{"compound": "α-lanthanum disulfide", "space_group": "P21/c", "method": "r²SCAN+rVV10", "average surface energy of the equilibrium crystal shape [J/m2]": 0.80, "proportion of the equilibrium particle surface occupied by the dominant facet type [%]": 33, "degree of flatness of the equilibrium particle shape": 1.01, "elongation of the equilibrium crystal shape": 1.13, "sphericity of the Wulff shape": 0.91, "formation energy E_f of 5 nm NPs [eV/atom]": -2.030}
{"compound": "NaIn7Sb7", "space_group": "P-3m1", "method": "r²SCAN+rVV10", "average surface energy of the equilibrium crystal shape [J/m2]": 0.36, "proportion of the equilibrium particle surface occupied by the dominant facet type [%]": 46, "degree of flatness of the equilibrium particle shape": 1.49, "elongation of the equilibrium crystal shape": 1, "sphericity of the Wulff shape": 0.84, "formation energy E_f of 5 nm NPs [eV/atom]": -0.095}
{"compound": "CsK2Mg3F9", "space_group": "Cmcm", "method": "r²SCAN+rVV10", "average surface energy of the equilibrium crystal shape [J/m2]": 0.34, "proportion of the equilibrium particle surface occupied by the dominant facet type [%]": 62, "degree of flatness of the equilibrium particle shape": 3.3, "elongation of the equilibrium crystal shape": 1.03, "sphericity of the Wulff shape": 0.68, "formation energy E_f of 5 nm NPs [eV/atom]": -3.528}
{"compound": "aluminum difluoride", "space_group": "Imma", "system": "face: (0 1 0)", "method": "DFT (r2SCAN)", "remark": "with most of the surface rearranged", "average surface energy of the equilibrium crystal shape [J/m2]": 0.87, "proportion of the equilibrium particle surface occupied by the dominant facet type [%]": 25, "degree of flatness of the equilibrium particle shape": 1.06, "elongation of the equilibrium crystal shape": 1.07, "sphericity of the Wulff shape": 0.95, "formation energy E_f of 5 nm NPs [eV/atom]": -3.157}
{"compound": "HfSiAs", "space_group": "P4/nmm", "method": "DFT (r2SCAN)", "average surface energy of the equilibrium crystal shape [J/m2]": 1.19, "proportion of the equilibrium particle surface occupied by the dominant facet type [%]": 35, "degree of flatness of the equilibrium particle shape": 1.59, "elongation of the equilibrium crystal shape": 1, "sphericity of the Wulff shape": 0.90, "formation energy E_f of 5 nm NPs [eV/atom]": -0.570}
{"compound": "cubic KTO", "method": "DFT (r2SCAN)", "remark": "with most of the surface rearranged", "average surface energy of the equilibrium crystal shape [J/m2]": 1.06, "proportion of the equilibrium particle surface occupied by the dominant facet type [%]": 71, "degree of flatness of the equilibrium particle shape": 1, "elongation of the equilibrium crystal shape": 1, "sphericity of the Wulff shape": 0.96, "formation energy E_f of 5 nm NPs [eV/atom]": -2.823}
{"compound": "YBi6SbS12", "space_group": "P21/m", "method": "r²SCAN+rVV10", "average surface energy of the equilibrium crystal shape [J/m2]": 0.44, "proportion of the equilibrium particle surface occupied by the dominant facet type [%]": 29, "degree of flatness of the equilibrium particle shape": 1.21, "elongation of the equilibrium crystal shape": 1.54, "sphericity of the Wulff shape": 0.88, "formation energy E_f of 5 nm NPs [eV/atom]": -0.577}
{"compound": "LaNiO3", "space_group": "P-62c", "method": "DFT (r2SCAN)", "average surface energy of the equilibrium crystal shape [J/m2]": 1.20, "proportion of the equilibrium particle surface occupied by the dominant facet type [%]": 32, "degree of flatness of the equilibrium particle shape": 1.02, "elongation of the equilibrium crystal shape": 1, "sphericity of the Wulff shape": 0.97, "formation energy E_f of 5 nm NPs [eV/atom]": -2.332}
{"compound": "9R-barium ruthenate", "space_group": "R-3m", "method": "DFT (r2SCAN)", "average surface energy of the equilibrium crystal shape [J/m2]": 0.94, "proportion of the equilibrium particle surface occupied by the dominant facet type [%]": 47, "degree of flatness of the equilibrium particle shape": 1, "elongation of the equilibrium crystal shape": 1.28, "sphericity of the Wulff shape": 0.92, "formation energy E_f of 5 nm NPs [eV/atom]": -1.937}
{"compound": "SrSiF", "space_group": "R-3m", "method": "r²SCAN+rVV10", "average surface energy of the equilibrium crystal shape [J/m2]": 0.68, "proportion of the equilibrium particle surface occupied by the dominant facet type [%]": 30, "degree of flatness of the equilibrium particle shape": 1.32, "elongation of the equilibrium crystal shape": 1, "sphericity of the Wulff shape": 0.92, "formation energy E_f of 5 nm NPs [eV/atom]": -2.212}
{"compound": "La3AuN", "space_group": "Pnma", "method": "DFT (r2SCAN)", "average surface energy of the equilibrium crystal shape [J/m2]": 0.89, "proportion of the equilibrium particle surface occupied by the dominant facet type [%]": 18, "degree of flatness of the equilibrium particle shape": 1.05, "elongation of the equilibrium crystal shape": 1.04, "sphericity of the Wulff shape": 0.97, "formation energy E_f of 5 nm NPs [eV/atom]": -0.853}
{"compound": "Hf3Si4AsTe", "space_group": "Cmcm", "method": "DFT (r2SCAN)", "average surface energy of the equilibrium crystal shape [J/m2]": 0.69, "proportion of the equilibrium particle surface occupied by the dominant facet type [%]": 66, "degree of flatness of the equilibrium particle shape": 3.86, "elongation of the equilibrium crystal shape": 1.05, "sphericity of the Wulff shape": 0.68, "formation energy E_f of 5 nm NPs [eV/atom]": -0.542}
{"compound": "scandium(III) selenide", "space_group": "Fddd", "method": "DFT (r2SCAN)", "average surface energy of the equilibrium crystal shape [J/m2]": 0.48, "proportion of the equilibrium particle surface occupied by the dominant facet type [%]": 50, "degree of flatness of the equilibrium particle shape": 1.15, "elongation of the equilibrium crystal shape": 1.07, "sphericity of the Wulff shape": 0.83, "formation energy E_f of 5 nm NPs [eV/atom]": -1.866}
{"compound": "tungsten disilicide", "space_group": "Cccm", "method": "DFT (r2SCAN)", "average surface energy of the equilibrium crystal shape [J/m2]": 2.28, "proportion of the equilibrium particle surface occupied by the dominant facet type [%]": 23, "degree of flatness of the equilibrium particle shape": 1.04, "elongation of the equilibrium crystal shape": 1.05, "sphericity of the Wulff shape": 0.96, "formation energy E_f of 5 nm NPs [eV/atom]": -0.034}
{"compound": "1T-tantalum(IV) sulfide", "method": "r²SCAN+rVV10", "average surface energy of the equilibrium crystal shape [J/m2]": 0.37, "proportion of the equilibrium particle surface occupied by the dominant facet type [%]": 42, "degree of flatness of the equilibrium particle shape": 2.66, "elongation of the equilibrium crystal shape": 1, "sphericity of the Wulff shape": 0.80, "formation energy E_f of 5 nm NPs [eV/atom]": -1.119}
{"compound": "CsOs8Si6As2", "space_group": "P4/mmm", "method": "DFT (r2SCAN)", "average surface energy of the equilibrium crystal shape [J/m2]": 0.67, "proportion of the equilibrium particle surface occupied by the dominant facet type [%]": 72, "degree of flatness of the equilibrium particle shape": 5.27, "elongation of the equilibrium crystal shape": 1, "sphericity of the Wulff shape": 0.61, "formation energy E_f of 5 nm NPs [eV/atom]": -0.134}
{"compound": "RbTlCa6Nb16O32", "space_group": "P2", "method": "DFT (r2SCAN)", "remark": "with most of the surface rearranged", "average surface energy of the equilibrium crystal shape [J/m2]": 0.60, "proportion of the equilibrium particle surface occupied by the dominant facet type [%]": 74, "degree of flatness of the equilibrium particle shape": 5.43, "elongation of the equilibrium crystal shape": 1.03, "sphericity of the Wulff shape": 0.58, "formation energy E_f of 5 nm NPs [eV/atom]": -2.689}
{"compound": "Cs10LaIr9O30", "space_group": "R-3m", "method": "DFT (r2SCAN)", "average surface energy of the equilibrium crystal shape [J/m2]": 0.38, "proportion of the equilibrium particle surface occupied by the dominant facet type [%]": 60, "degree of flatness of the equilibrium particle shape": 1, "elongation of the equilibrium crystal shape": 2.66, "sphericity of the Wulff shape": 0.81, "formation energy E_f of 5 nm NPs [eV/atom]": -1.271}
{"compound": "Pd33Se4", "space_group": "Amm2", "method": "r²SCAN+rVV10", "remark": "with most of the surface rearranged", "average surface energy of the equilibrium crystal shape [J/m2]": 0.82, "proportion of the equilibrium particle surface occupied by the dominant facet type [%]": 67, "degree of flatness of the equilibrium particle shape": 3.94, "elongation of the equilibrium crystal shape": 1.02, "formation energy E_f of 5 nm NPs [eV/atom]": 0.093}
{"compound": "Hf2Si3Se", "space_group": "Cmcm", "method": "r²SCAN+rVV10", "average surface energy of the equilibrium crystal shape [J/m2]": 0.88, "proportion of the equilibrium particle surface occupied by the dominant facet type [%]": 64, "degree of flatness of the equilibrium particle shape": 3.67, "elongation of the equilibrium crystal shape": 1.09, "sphericity of the Wulff shape": 0.70, "formation energy E_f of 5 nm NPs [eV/atom]": -0.696}
{"compound": "AlB4", "space_group": "Pnma", "method": "DFT (r2SCAN)", "average surface energy of the equilibrium crystal shape [J/m2]": 1.15, "degree of flatness of the equilibrium particle shape": 1.19, "elongation of the equilibrium crystal shape": 1.19, "sphericity of the Wulff shape": 0.94, "formation energy E_f of 5 nm NPs [eV/atom]": 0.179}
{"compound": "RbNb2W13Bi2", "space_group": "P4/nmm", "method": "r²SCAN+rVV10", "average surface energy of the equilibrium crystal shape [J/m2]": 0.56, "proportion of the equilibrium particle surface occupied by the dominant facet type [%]": 84, "degree of flatness of the equilibrium particle shape": 9.83, "elongation of the equilibrium crystal shape": 1, "sphericity of the Wulff shape": 0.44}
{"compound": "Ta2S", "space_group": "Pbcm", "method": "DFT (r2SCAN)", "average surface energy of the equilibrium crystal shape [J/m2]": 1.03, "proportion of the equilibrium particle surface occupied by the dominant facet type [%]": 46, "degree of flatness of the equilibrium particle shape": 1.47, "elongation of the equilibrium crystal shape": 1.61, "sphericity of the Wulff shape": 0.79, "formation energy E_f of 5 nm NPs [eV/atom]": -0.537}
{"compound": "Cs5Ba4Ca10Sn5As4", "space_group": "P4mm", "method": "r²SCAN+rVV10", "average surface energy of the equilibrium crystal shape [J/m2]": 0.24, "proportion of the equilibrium particle surface occupied by the dominant facet type [%]": 75, "degree of flatness of the equilibrium particle shape": 6.09, "elongation of the equilibrium crystal shape": 1, "sphericity of the Wulff shape": 0.57, "formation energy E_f of 5 nm NPs [eV/atom]": -0.758}
{"compound": "Na2Ni3O7", "space_group": "P63/m", "method": "r²SCAN+U", "remark": "with most of the surface rearranged", "average surface energy of the equilibrium crystal shape [J/m2]": 1.22, "degree of flatness of the equilibrium particle shape": 1, "elongation of the equilibrium crystal shape": 1.04, "sphericity of the Wulff shape": 0.95, "formation energy E_f of 5 nm NPs [eV/atom]": -0.967}
{"compound": "zinc orthovanadate", "space_group": "P4332", "method": "r²SCAN+U", "average surface energy of the equilibrium crystal shape [J/m2]": 0.80, "degree of flatness of the equilibrium particle shape": 1, "elongation of the equilibrium crystal shape": 1, "sphericity of the Wulff shape": 0.96, "formation energy E_f of 5 nm NPs [eV/atom]": -2.002}
{"compound": "Sc2NCl", "space_group": "P63/mmc", "method": "DFT (r2SCAN)", "average surface energy of the equilibrium crystal shape [J/m2]": 0.87, "proportion of the equilibrium particle surface occupied by the dominant facet type [%]": 34, "degree of flatness of the equilibrium particle shape": 2.37, "elongation of the equilibrium crystal shape": 1, "sphericity of the Wulff shape": 0.84, "formation energy E_f of 5 nm NPs [eV/atom]": -1.755}
{"compound": "W7Ge", "space_group": "P4/nmm", "method": "DFT (r2SCAN)", "average surface energy of the equilibrium crystal shape [J/m2]": 2.15, "proportion of the equilibrium particle surface occupied by the dominant facet type [%]": 54, "degree of flatness of the equilibrium particle shape": 2.44, "elongation of the equilibrium crystal shape": 1, "sphericity of the Wulff shape": 0.78, "formation energy E_f of 5 nm NPs [eV/atom]": 0.355}
{"compound": "Ca2Fe2O5", "space_group": "R-3m", "method": "r²SCAN+U", "average surface energy of the equilibrium crystal shape [J/m2]": 0.72, "proportion of the equilibrium particle surface occupied by the dominant facet type [%]": 70, "degree of flatness of the equilibrium particle shape": 1.25, "elongation of the equilibrium crystal shape": 1, "sphericity of the Wulff shape": 0.84, "formation energy E_f of 5 nm NPs [eV/atom]": -2.293}
{"compound": "NaY3Sc4Si3Te", "space_group": "P4/nmm", "method": "DFT (r2SCAN)", "average surface energy of the equilibrium crystal shape [J/m2]": 0.44, "proportion of the equilibrium particle surface occupied by the dominant facet type [%]": 72, "degree of flatness of the equilibrium particle shape": 4.93, "elongation of the equilibrium crystal shape": 1, "sphericity of the Wulff shape": 0.62, "formation energy E_f of 5 nm NPs [eV/atom]": -0.652}
{"compound": "rock-salt tin arsenide", "space_group": "Fm-3m", "method": "r²SCAN+rVV10", "remark": "with most of the surface rearranged", "average surface energy of the equilibrium crystal shape [J/m2]": 0.54, "proportion of the equilibrium particle surface occupied by the dominant facet type [%]": 68, "degree of flatness of the equilibrium particle shape": 1, "elongation of the equilibrium crystal shape": 1, "sphericity of the Wulff shape": 0.92, "formation energy E_f of 5 nm NPs [eV/atom]": 0.013}
{"compound": "Ti3Si5Sb", "space_group": "Pmmn", "method": "DFT (r2SCAN)", "average surface energy of the equilibrium crystal shape [J/m2]": 1.31, "proportion of the equilibrium particle surface occupied by the dominant facet type [%]": 34, "degree of flatness of the equilibrium particle shape": 1.62, "elongation of the equilibrium crystal shape": 1.07, "sphericity of the Wulff shape": 0.89, "formation energy E_f of 5 nm NPs [eV/atom]": -0.362}